Simulation summary

[DFT (r2SCAN)] Sc2HfRh5Si2 (P4/mbm): Sc 3d orbital occupancy per atom = 1.7, occupied Sc 3d band center relative to the Fermi level = -2.62 eV, Hf 5d orbital occupancy per atom = 2.8, occupied Hf 5d band center relative to the Fermi level = -2.91 eV, Rh 4d orbital occupancy per atom = 8.4, occupied Rh 4d band center relative to the Fermi level = -3.23 eV